DFT results

- Sr2AlNbO6 in Fm-3m: HSE06 hybrid DFT formation energy per atom -3.15 eV/atom
- MoPt2Ag in P4/mmm, tetragonal: DFT-LDA formation energy per atom -0.25 eV/atom
- CaCu2Ga3 in P6/mmm, hexagonal: DFT (PBEsol) formation energy per atom -0.34 eV/atom
- SnGe2Si3N8 in R-3m: DFT-LDA formation energy per atom -0.73 eV/atom